{"formula": "the Σ7 (321)[-111] symmetric tilt grain boundary in bcc Mo", "case": "pulled along its normal at 0 K with the lateral lattice held, 30-site bicrystal 2.7 Å across at its narrowest with boundaries 13 Å apart, 450 eV cutoff, strain counted from the clean bicrystal's length, tension positive", "xc": "RPBE", "σ_nn(ε = 12%) [GPa]": 17.1}